First-principles data

Mo$_{2}$Si$_{3}$C$_{5}$ in Cm, neutral antisite Si on the Mo sublattice, simulation box of 30 atoms by PBEsol → density of states within about 0.4 eV of the Fermi energy 0.315 states/eV per atom
Ti6Ir7Al16 in Fm-3m by HISS → density of states within about 0.4 eV of the Fermi energy 0.393 states/eV per atom